Simulation summary

* Hf2AlC MAX phase: PET-OMat-S (machine-learned potential) elastic stiffness constant C44 94.99 GPa, Poisson's ratio ν_H in the Hill approximation 0.212, longitudinal wave velocity of the polycrystalline aggregate 5.227 km/s, transverse sound velocity v_t of the polycrystalline aggregate 3.159 km/s, elastic Debye temperature θ_D 406.5 K
* Ga7P2As5 in R3m, No. 160: PET-OMAD-S (machine-learned potential) elastic stiffness constant C44 33.23 GPa, Poisson's ratio ν_H in the Hill approximation 0.260, empirically estimated Vickers hardness 5.810 GPa, longitudinal wave velocity of the polycrystalline aggregate 4.871 km/s, transverse sound velocity v_t of the polycrystalline aggregate 2.774 km/s, elastic Debye temperature θ_D 327.9 K
* HfAg2In in Fm-3m: DFT-PBEsol elastic stiffness constant C44 69.00 GPa, unscreened plasma energy averaged over polarisation directions 5.162 eV, directionally averaged resistivity–mean free path product 13.66 10⁻¹⁶ Ω m², Poisson's ratio ν_H in the Hill approximation 0.391
* NbSi3CGe3 in R3m, No. 160: PET-OMat-S (machine-learned potential) elastic stiffness constant C44 20.98 GPa, Poisson's ratio ν_H in the Hill approximation 0.344, longitudinal wave velocity of the polycrystalline aggregate 5.506 km/s, transverse sound velocity v_t of the polycrystalline aggregate 2.688 km/s, elastic Debye temperature θ_D 334.3 K
* TaVRu2 in P4/mmm, No. 123: MACE-MPA-0 (machine-learned potential) elastic stiffness constant C44 68.58 GPa, Poisson's ratio ν_H in the Hill approximation 0.352, longitudinal wave velocity of the polycrystalline aggregate 5.158 km/s, transverse sound velocity v_t of the polycrystalline aggregate 2.467 km/s, elastic Debye temperature θ_D 335.6 K
* Ta2MnRu in Fm-3m, No. 225: HSE12 elastic stiffness constant C44 133.3 GPa, Poisson's ratio ν_H in the Hill approximation 0.273, longitudinal wave velocity of the polycrystalline aggregate 5.682 km/s, transverse sound velocity v_t of the polycrystalline aggregate 3.174 km/s, elastic Debye temperature θ_D 427.5 K
* Lu2Sc2InN5 in R3m, No. 160: PET-OMat-S (machine-learned potential) elastic stiffness constant C44 100.7 GPa, Poisson's ratio ν_H in the Hill approximation 0.240, longitudinal wave velocity of the polycrystalline aggregate 6.391 km/s, transverse sound velocity v_t of the polycrystalline aggregate 3.738 km/s, elastic Debye temperature θ_D 530.6 K
* CaPdAuGa2 in I-4m2, No. 119: PET-OMat-S (machine-learned potential) elastic stiffness constant C44 15.90 GPa, Poisson's ratio ν_H in the Hill approximation 0.431, longitudinal wave velocity of the polycrystalline aggregate 3.127 km/s, transverse sound velocity v_t of the polycrystalline aggregate 1.092 km/s, elastic Debye temperature θ_D 135.4 K
* Mo3TiC2Ge2 in P3m1: DFT-PBEsol elastic stiffness constant C44 137.6 GPa, Poisson's ratio ν_H in the Hill approximation 0.296, longitudinal wave velocity of the polycrystalline aggregate 6.532 km/s, transverse sound velocity v_t of the polycrystalline aggregate 3.517 km/s, elastic Debye temperature θ_D 497.1 K
* AgCuZnGeTe4 in I-4, No. 82: DFT-HSE06 elastic stiffness constant C44 27.96 GPa, Poisson's ratio ν_H in the Hill approximation 0.308, longitudinal wave velocity of the polycrystalline aggregate 3.587 km/s, transverse sound velocity v_t of the polycrystalline aggregate 1.887 km/s, elastic Debye temperature θ_D 204.2 K
* TaRhNi in P63/mmc: DFT-HSE06 elastic stiffness constant C44 75.47 GPa, Poisson's ratio ν_H in the Hill approximation 0.341, longitudinal wave velocity of the polycrystalline aggregate 5.326 km/s, transverse sound velocity v_t of the polycrystalline aggregate 2.617 km/s, elastic Debye temperature θ_D 365.6 K
* Pb2CdSnTe4 in R-3m, No. 166: DFT-PBEsol elastic stiffness constant C44 24.88 GPa, Poisson's ratio ν_H in the Hill approximation 0.318, longitudinal wave velocity of the polycrystalline aggregate 3.110 km/s, transverse sound velocity v_t of the polycrystalline aggregate 1.606 km/s, elastic Debye temperature θ_D 170.2 K
* Y2AlN3 in P-3m1, No. 164, in the Sc2AlN3 lattice: PET-MAD-S 1.6 (machine-learned potential) elastic stiffness constant C44 244.4 GPa, Poisson's ratio ν_H in the Hill approximation 0.274, longitudinal wave velocity of the polycrystalline aggregate 9.585 km/s, transverse sound velocity v_t of the polycrystalline aggregate 5.346 km/s, elastic Debye temperature θ_D 815.5 K
* Cu2AuSbSe4 in I-42m, No. 121: PET-OMat-S (machine-learned potential) elastic stiffness constant C44 23.97 GPa, maximum zone-centre vibrational frequency of the computational cell 192.8 cm-1, Poisson's ratio ν_H in the Hill approximation 0.369, longitudinal wave velocity of the polycrystalline aggregate 3.564 km/s, transverse sound velocity v_t of the polycrystalline aggregate 1.623 km/s, elastic Debye temperature θ_D 187.1 K
* LaRhH6 in R-3m, No. 166: PET-OMAD-S (machine-learned potential) (remark: doubtful: it relaxed to a cell whose proportions differ from the given one's by over 8%) elastic stiffness constant C44 35.99 GPa, Poisson's ratio ν_H in the Hill approximation 0.353, longitudinal wave velocity of the polycrystalline aggregate 5.930 km/s, transverse sound velocity v_t of the polycrystalline aggregate 2.827 km/s, elastic Debye temperature θ_D 450.0 K
* Zr3Ti3Sn2P in P-62m, No. 189: PET-OMat-S (machine-learned potential) elastic stiffness constant C44 90.13 GPa, Poisson's ratio ν_H in the Hill approximation 0.255, longitudinal wave velocity of the polycrystalline aggregate 5.679 km/s, transverse sound velocity v_t of the polycrystalline aggregate 3.255 km/s, elastic Debye temperature θ_D 399.9 K
* Cs2BaMnBr6 in P-3m1, No. 164: DFT-PBEsol elastic stiffness constant C44 4.33 GPa, maximum spin magnetic moment on a single atom 4.481 μB, Poisson's ratio ν_H in the Hill approximation 0.238, longitudinal wave velocity of the polycrystalline aggregate 2.047 km/s, transverse sound velocity v_t of the polycrystalline aggregate 1.200 km/s, elastic Debye temperature θ_D 116.2 K
* KIrSe2 in P-3m1, No. 164: MACE-MPA-0 (machine-learned potential) elastic stiffness constant C44 18.19 GPa, Poisson's ratio ν_H in the Hill approximation 0.283, longitudinal wave velocity of the polycrystalline aggregate 3.649 km/s, transverse sound velocity v_t of the polycrystalline aggregate 2.008 km/s, elastic Debye temperature θ_D 231.3 K
* MgMoCu2 in P4/mmm, No. 123: PET-OMat-S (machine-learned potential) elastic stiffness constant C44 93.22 GPa, Poisson's ratio ν_H in the Hill approximation 0.321, longitudinal wave velocity of the polycrystalline aggregate 5.006 km/s, transverse sound velocity v_t of the polycrystalline aggregate 2.571 km/s, elastic Debye temperature θ_D 353.1 K
* ordered CdSe0.8Te0.2 in I4/mmm, No. 139: PET-MAD-S 1.6 (machine-learned potential) elastic stiffness constant C44 27.09 GPa, Poisson's ratio ν_H in the Hill approximation 0.288, longitudinal wave velocity of the polycrystalline aggregate 3.770 km/s, transverse sound velocity v_t of the polycrystalline aggregate 2.056 km/s, elastic Debye temperature θ_D 236.4 K
* LaCu3Si in P4mm, No. 99: MACE-MPA-0 (machine-learned potential) elastic stiffness constant C44 48.67 GPa, Poisson's ratio ν_H in the Hill approximation 0.298, longitudinal wave velocity of the polycrystalline aggregate 4.577 km/s, transverse sound velocity v_t of the polycrystalline aggregate 2.453 km/s, elastic Debye temperature θ_D 314.9 K
* Sn3S4Se2 in P3m1, No. 156: MACE-MPA-0+D3(BJ) (machine-learned potential) elastic stiffness constant C44 9.78 GPa, Poisson's ratio ν_H in the Hill approximation 0.249
* Mg2CdZn3Te6 in P3m1, No. 156: PET-OMat-S (machine-learned potential) elastic stiffness constant C44 13.05 GPa, Poisson's ratio ν_H in the Hill approximation 0.318, longitudinal wave velocity of the polycrystalline aggregate 3.484 km/s, transverse sound velocity v_t of the polycrystalline aggregate 1.802 km/s, elastic Debye temperature θ_D 188.6 K
* Mg3GeN3 in R-3: PET-MAD-S 1.6 (machine-learned potential) elastic stiffness constant C44 53.79 GPa, Poisson's ratio ν_H in the Hill approximation 0.099, longitudinal wave velocity of the polycrystalline aggregate 6.396 km/s, transverse sound velocity v_t of the polycrystalline aggregate 4.266 km/s, elastic Debye temperature θ_D 588.2 K